PBEsol+DMFT run on FeGe (iron germanide) (space group Pm-3m, No. 221) finished: largest local d moment surviving at long times in the paramagnet = 0.203 Bohr magnetons, maximum instantaneous local moment of a d shell = 1.676 Bohr magnetons, quasiparticle mass enhancement = 1.364